Computed values

scalar-relativistic r2SCAN gives a two-atom system of uncharged K and Ba in free space (putative electronic ground state) an energy of the next electron configuration found above the lowest (1.8 Å apart) of 0.09 eV, an energy of the next electron configuration found above the lowest (2 Å apart) of 0.14 eV, an energy of the next electron configuration found above the lowest (2.2 Å apart) of 0.38 eV, an energy of the next electron configuration found above the lowest (2.4 Å apart) of 0.29 eV, an energy of the next electron configuration found above the lowest (2.6 Å apart) of 0.19 eV and an energy of the next electron configuration found above the lowest (2.8 Å apart) of 0.18 eV.

PBE0-D3(BJ)/SMD//B3LYP-D4 gives the aqueous cleavage of the Si-N bond of Si(NH2)2-NH in the ring Si(NH2)2NH(SiH2NH) (a cluster model of silicon nitride) by HF with H3O⁺ (1 M pre-complexed etchant, +3 explicit H2O, associative route, alternative to the lowest route found) (remark: this method missed its lab check; ωB97M-V's Si-N barriers are far below those from measured etch rates) a Gibbs energy barrier at 25 °C (largest rise from the reactants or any minimum reached first) of 23.6 kJ/mol.